First-principles data

[DFT-PBEsol] InGaPSb (Pm, monoclinic): formation energy from the elements = -0.14 eV per atom